DFT results

formula, symmetry, theory, isotropic aggregate V_S [km s⁻¹], Debye temperature derived from elastic moduli [K]
ZrMoSi2, Pmm2, LDA, 3.208, 426.1
Zr3GeO8, P2/m, GGA-PBE, 4.199, 605.0